DFT results

## clean (100) surface of TiN, reaction Ru(EtCp)2 → C14H17Ru* + H* (by C-H scission, on the surface's metal atoms; Ru(EtCp)2 = bis(ethylcyclopentadienyl)ruthenium) at a full inhibitor layer of hexafluoroacetylacetone (enol) (bound by Hhfac → C5HO2F6* + ½ H2; 2.8 per nm²), 1.78 nm² periodic slab model
optB88-vdW//r2SCAN+rVV10 results
remark: not checked against measurements; from a constrained structure, not a true saddle; its electronic state is in doubt
transition-state level, with the zero of energy at the separated reactants: 2.71 eV
E$_{TS}$ − E$_{IS}$, with the adsorbed state as initial state (IS): 3.56 eV
ΔE‡ shift of the TS level by the inhibitor (inhibited − uninhibited, best site on each): 2.50 eV